DFT results

When Al on Ti's site in rutile TiO2 (space group P42/mnm) (charge 0, spin 1/2, about C1 symmetry, nucleus: Ti with 6 O at 1.82 to 2.16 Å, 2.16 Å from the atom with the most spin) is calculated with PBEsol on HSE06 geometries, the A_iso(⁴⁷Ti) is 1.85 MHz, the axial component of the ⁴⁷Ti hyperfine tensor, (A∥ − a_iso)/2 is 0.13 MHz, the e²qQ/h of ⁴⁷Ti is 19.3 MHz and the Voronoi spin population of the atom is -0.014 electrons.

We ran PW6B95-D3(BJ)//ωB97X-D3(BJ) on the gas-phase oxidative addition Ru(dmbd)(CO)2 + SiH2Cl2 → RuH(SiHCl2)(dmbd)(CO)2 (dmbd: 2,3-dimethylbutadiene) (remark: the same calculation in ωB97M-V missed its lab check on transition metals' reaction enthalpies; the bond is only partly broken in the product) and found that its reaction enthalpy ΔHr (298 K) is -118.2 kJ mol⁻¹.

We ran CCSD(T)//ωB97X-D3(BJ) on the ionizing electron–SeO(OH)2 collision in the gas phase that yields the SeO(OH) cation, a neutral OH fragment and 2 free electrons (remark: not checked against measurements) and found that its thermodynamic threshold energy at 0 K is 11.84 eV.

We ran HISS + transition-state theory with r2SCAN prefactors on hydrogen interstitial in melt-quenched amorphous InGaZnO4 (270 K/ps) (S1 (168-atom structural model)) (remark: a learned potential made the glass; the activation energy is too high, to judge by measurements) and found that its diffusion activation energy of the defect (charge state +1, 100–400 °C) is 1.47 eV and its log10 D0 (cm²/s), q = +1, 100–400 °C is -0.9.

We ran r2SCAN-D4//ωB97X-D3(BJ) on the gas-phase EI fragmentation pathway SiCl(OSiH3) + e⁻ → Si(OSiH3) + Cl⁺ + 2e⁻ (remark: not checked against measurements) and found that its thermodynamic threshold energy at 0 K is 17.67 eV.

We ran RPBE on rescaled r2SCAN geometries on a substrate-free layer, 0.73 nm thick, parallel to the (111) plane of Mo (space group Im-3m) (number of atomic layers: 8, T: 300 K, transport axis: [1-21]) (remark: not checked against measurements) and found that its ballistic conductance per unit width at E − EF = -0.2 eV is 7.31 G₀/nm, its ballistic conductance per unit width at E − EF = -0.1 eV is 7.14 G₀/nm, its ballistic conductance per unit width at E − EF = +0.1 eV is 4.97 G₀/nm and its ballistic conductance per unit width at E − EF = +0.2 eV is 5.18 G₀/nm.

When aqueous [RuF5(H2O)]⁻ (octahedral, triplet) is calculated with B3LYP-D4/C-PCM with no outer waters, the oxygen–hydrogen bond length for the most positive hydrogen is 0.974 angstrom, the ZPE is 92.8 kJ mol⁻¹ and the ligancy of Ru is 6.

When a Zn atom (bonded to 4 O at 1.92 to 2.10 Å) in amorphous In-Zn oxide (In:Zn = 1:3) (defect-free, quenched sample 1) is calculated with LAK on r2SCAN geometries (remark: such values missed their lab check; a learned potential made the glass), the ⁶⁷Zn quadrupolar coupling constant C_Q is 36.4 MHz.

When yttrium-doped HfO2 in the polar Pca2_1 phase, Y on 12.5% of cation sites with compensating V_O on 3.12% of O sites (stress-free, one Hf28Y4O62 SQS, monodomain, 1 = long axis, 3 = polarization direction with fluorite as the nonpolar reference) is calculated with DFT-r2SCAN (remark: not checked against measurements), the elastic constant C11 is 338 GPa, the elastic constant C22 is 383 GPa, the elastic constant C33 is 389 GPa, the elastic constant C23 is 131 GPa, the elastic constant C13 is 109 GPa and the elastic constant C12 is 141 GPa.

When a two-atom system of uncharged H and Ti in free space (lowest state found, E(AB) − E(A) − E(B)) is calculated with scalar-relativistic CCSD(T) (remark: not checked against measurements), the interaction energy at a separation of 1.2 Å is 0.816 eV and the interaction energy at a separation of 1.4 Å is -1.070 eV.

When gadolinium-doped HfO2 in the polar Pca2_1 phase, Gd on 12.5% of cation sites with compensating V_O on 3.12% of O sites (zero stress, single Hf28Gd4O62 SQS, homogeneous polarization switching via the tetragonal phase) is calculated with DFT-PBEsol (remark: not checked against measurements), the ferroelectric switching barrier is 39.5 meV per formula unit, the energy difference between the reversed and initial states at fixed dopant positions is 36.4 meV per formula unit and the switched charge density along c divided by two (Ps) is 37.3 μC/cm2.

When W(CO)6(ads) on Si-terminated WSi2(112), tetragonal phase is calculated with rev-vdW-DF2, the vibrational zero-point energy change accompanying adsorption is 0 eV, the q_Bader(ads) is -2.12 e, the work function shift on adsorption at 1 adsorbate per 1.66 nm² is 0.24 eV and the top harmonic vibrational frequency of the adsorbed species is 2053 cm^-1.

When the elementary step Al(CH3CH(CH2)CH3)F* → CH3CH(CH2)CH3* + AlF* on RuAl(100) (Al termination) is calculated with rev-vdW-DF2 (remark: this method missed its lab check), the reaction barrier measured from the adsorbed reactant is 0.77 eV.

When the aqueous cleavage of the Si-Ge bond of Si(GeH3)3-GeH3 (a cluster model of SiGe) by OH⁻ (3 further explicit waters, etchant at 1 mol/L, associative path) is calculated with B3LYP-D4/C-PCM (remark: this method missed its lab check; ωB97M-V's barriers for Ge and SiGe are far above those from measured etch rates), the increase in Gibbs energy at 25 °C across the pair of points setting the barrier in ωB97M-V is 70.3 kJ mol⁻¹.

When a missing O atom near the interface of Al2O3 with 4H-SiC(0001) (Al2O3/4H-SiC interface #1 (Si-face, (0001)), 2.9 Å on the amorphous Al2O3 side, bonded to 3 Al) is calculated with DFT-HSE06 (remark: one site in one model; a metastable level; this method missed its lab check), the thermodynamic transition level ε(+1/0) relative to the 4H-SiC valence band maximum is 0.90 eV, the energy of the 4H-SiC CBM above the +1/0 transition level is 2.23 eV, the (+1/0) charge transition level above the VBM of amorphous Al2O3 is 2.78 eV and the conduction band minimum of amorphous Al2O3 minus the (+1/0) charge transition level is 2.66 eV.

We ran PBE0-D3(BJ)//ωB97X-D3(BJ) on the gas-phase dissociative ionization e⁻ + NiCpF → NiF + Cp⁺ + 2 e⁻ (remark: not checked against measurements) and found that its thermodynamic threshold energy at 0 K is 11.95 eV.

We ran HSE06 on r2SCAN geometries on an O atom (neighbours Zn at 1.91 Å (which has 4 O), In at 2.20 Å (5 O), In at 2.21 Å (6 O), In at 2.26 Å (4 O); 1.77 Å from the defect) at an O vacancy (charge +1; the missing O was bonded to 1 In and 3 Zn; nearest metals Zn at 1.7 Å, In at 1.8 Å, Zn at 2.2 Å, Zn at 2.7 Å and In at 3.2 Å) in amorphous In-Zn-O with In:Zn = 1:2 (remark: not checked against measurements; a learned potential made the glass; it may ionize in a larger cell; this form is never the stable one in HSE06) and found that its one-third of the trace of the ¹⁷O hyperfine tensor is -109 MHz, its smallest-magnitude principal component of the oxygen-17 hyperfine interaction is -100 MHz, its ¹⁷O hyperfine principal value (intermediate in magnitude) is -100 MHz and its largest-magnitude principal value of the ¹⁷O hyperfine tensor is -129 MHz.

We ran DD-RSH-CAM on interstitial Cr in ScAl7N8 (space group Cm) (an ordered alloy) (remark: a lower state may be missing; less sure for a partly filled d or f shell; this method missed its lab check) and found that its (+3/+2) triple donor level above the valence band is 3.13 eV, its (+3/+2) triple donor level below the conduction band is 2.88 eV, its (+2/+1) double donor level above the valence band is 4.14 eV and its (+2/+1) double donor level below the conduction band is 1.87 eV.

We ran HSE06 (partly with r2SCAN force constants) + T-matrix and Boltzmann transport on a tin atom occupying an aluminum lattice site in zinc blende AlSb (q = +1, n_def = 1 × 10²⁰ cm⁻³, no scattering by free carriers) (remark: the same calculation in r2SCAN missed its lab check on dopants that give free carriers; the defect's scattering is probably a little low) and found that its phonon thermal conductivity degradation (T = 300 K) is 51 % and its excess thermal resistivity at 300 K is 15 m K/kW.

We ran ωB97M-V//ωB97X-D3(BJ) on the gas-phase dissociation HfMeF2⁺ → HfF2⁺ + CH3 (remark: not checked against measurements) and found that its E_diss at 0 K is 3.46 eV.

When the extrinsic-type stacking fault on the (0001) plane of InAs (space group P6_3mc) is calculated with HSE06 on r2SCAN geometries (remark: not checked against measurements), the planar fault energy is -40.5 mJ/m².

We ran DFT-HSE06 on an aluminum atom occupying a zirconium lattice site in HfZrO4 (space group Pc) (polar orthorhombic phase, Hf and Zr in alternate (001) planes, charge 0, spin 1/2, about C1 symmetry, nucleus: Zr with 7 O at 2.04 to 2.29 Å, 3.68 Å from the atom with the most spin) (remark: a lower, rearranged state exists; the isotropic part is numerically unsure by about 3 MHz; the isotropic part lacks core polarization) and found that its smallest-magnitude principal value of the ⁹¹Zr hyperfine tensor is 2.11 MHz, its ⁹¹Zr hyperfine interaction tensor eigenvalue of second-largest magnitude is 2.30 MHz and its zirconium-91 principal hyperfine coupling (largest in magnitude) is 2.62 MHz.

We ran PBEsol ΔSCF on r2SCAN+rVV10 geometries on a C atom (bonded to 2 H, C and Ga) of intact adsorbed GaEt3 on bare TiN(100) (coverage 0.86 per nm²) (remark: not checked against measurements; the hole is probably overscreened in this small cell) and found that its core-level C 1s binding-energy shift (relative to C bonded to 2 H, C and Ga in gaseous GaEt3, after adding the adsorbate-free surface's work function) is -1.98 eV.

We ran DFT-r2SCAN on a Ga DB backed by three N atoms near the interface of Si3N4 with the polar faces of GaN (0.6 Å into the GaN from interface 1, the Ga face, (0001), of GaN against Si3N4, total charge 0, reaction: among the atoms of Ga-H + HF, a step that breaks Ga-H, Ga-F, Si-F and N-H and forms Ga-F and H-H) (remark: one path at one site in one model; a more direct path may be much lower; only H's modes are counted; not checked against measurements) and found that its zero-point vibrational energy (ZPVE) correction to the forward barrier height, with H is -0.104 eV, its zero-point correction to the forward migration or reaction barrier for ²H is -0.073 eV, its ZPVE correction to the reverse reaction barrier with H is -0.024 eV, its ΔZPE of the reverse barrier with deuterium is -0.017 eV, its reaction-energy shift from zero-point motion for ¹H is -0.079 eV and its difference in zero-point energy between products and reactants, with deuterium is -0.056 eV.

We ran DD-r2SCAN on a vacancy of C in 4H-SiC (space group P63mc) (on the quasi-cubic site of C, net spin 0 μB at charge +2 and 1 μB at charge +1) (remark: such values missed their lab check) and found that its relaxation energy in charge state +2, from the equilibrium geometry of charge state +1 is 0.64 eV, its dimensionless Huang–Rhys coupling constant S for the defect relaxing in charge state +2 from its charge +1 geometry is 14, its effective phonon energy at charge +2, +2/+1 configuration coordinate is 42 meV, its relaxation energy in charge state +1, from the equilibrium geometry of charge state +2 is 0.55 eV, its dimensionless Huang–Rhys coupling constant S for the defect relaxing in charge state +1 from its charge +2 geometry is 12 and its effective phonon energy at charge +1, +2/+1 configuration coordinate is 41 meV.

We ran r2SCAN+rVV10//rev-vdW-DF2 on transfer of the cyclo-C(CH2CH2)CHCHCHCH ligand from the Ru adatom of Ru(cyclo-C(CH2CH2)CHCHCHCH)* to the Ru(10-11) surface (remark: this method puts whole depositions too far uphill) and found that its reaction energy for separately adsorbed reactants and products is -0.19 eV.

We ran scalar-relativistic r2SCAN on a two-atom system of uncharged Ca and Ag in free space (lowest electronic state located, positive if the negative end points away from Ag) and found that its dipole moment at a separation of 1.2 Å is -5.32 D, its dipole moment at a separation of 1.3 Å is -5.60 D, its dipole moment at a separation of 1.4 Å is -5.69 D, its dipole moment at a separation of 1.5 Å is -5.70 D, its dipole moment at a separation of 1.6 Å is -0.71 D and its dipole moment at a separation of 1.8 Å is -0.92 D.

When an O vacancy with added 2 H (charge +2; 0.1 Å into the monoclinic HfO2 from the interface; nearest its centre are O at 1.6 Å, H at 1.6 Å and Hf at 1.8 Å) in a stack of monoclinic HfO2(001) on amorphous SiO2 is calculated with PBEsol on HSE06 geometries (remark: atoms' shifts narrowly missed their lab check; one small model of the interface), the initial-state Si 2p binding energy shift due to the defect, for a single atom 5.7 Å from the defect centre is 0.45 eV.

We ran CCSD(T)//PBE0-D3(BJ) on the gas-phase reaction Hf(NMe2)3(NEt2) → HfH(NMe2)3 + EtN=CHMe (remark: not checked against measurements; the saddle lies below the separated products) and found that its ΔH^‡(298 K), single step is 159.8 kJ mol⁻¹.

When wurtzite ZnO alloyed with Mg at 33.3% of the cation sites ((0001) film, in-plane biaxial strain -1%, a single quasi-random Zn32Mg16O48 configuration) is calculated with r2SCAN+rVV10 (remark: not checked against measurements), the ε⊥^S (static, E ⊥ c) is 7.15 and the static dielectric constant along c at fixed strain is 7.96.

When a Cl atom (bonded to Si of the surface) of reacted SiCl4 (split into Cl3Si (on O) and Cl (on Si)) on CH3-functionalized a-SiO2 with 4.1 Si-CH3 sites per nm² (0.69 nm⁻² coverage) is calculated with PBEsol ΔSCF on r2SCAN+rVV10 geometries (remark: its lab check passed, but had no case like this; one small patch, and a learned potential made the glass; other products may be lower), the EB(Cl 2p3/2) (adsorbate-free surface E_vac = 0, calibrated to one experimental line) is 205.16 eV.

We ran optB88-vdW//rev-vdW-DF2 on CH3CO/CoSi2(111) (Si-terminated) (remark: the same calculation in rev-vdW-DF2 missed its lab check) and found that its formation energy w.r.t. CH4(g) + H2O(g) + H2(g) is 1.61 eV.